DFT results

Within PBEsol, CaZnIn4 (Cmcm) (remark: doubtful) is found to have a density of states N(E) averaged over approximately E_F ± 0.4 eV of 0.363 states/eV per atom.
Niobium on the hafnium site (Nb_Hf) (12-fold site) in Hf6VAs2 (P31m) (1/18 substitution) was studied in PBEsol, where its density of states N(E) averaged over approximately E_F ± 0.4 eV equals 0.744 states/eV per atom.